a free-standing (110) slab of polar orthorhombic (Pca21) ZrO$_{2}$ with 8 cation layers (polar direction c, strained -3% along both in-plane directions, no surface passivation) was studied in r²SCAN+rVV10 (remark: not checked against measurements), where its σ$_{11}$ for bulk material strained to match the film (axis 1 along the 4.93 Å in-plane cell edge, tension positive) equals -12.08 GPa, its σ$_{yy}$ of the identically strained bulk (in-plane y ⊥ 4.93 Å lattice vector, tensile > 0) equals -14.50 GPa and its absolute in-plane shear stress of the equally strained bulk along the 4.93 Å lattice vector equals 0.02 GPa.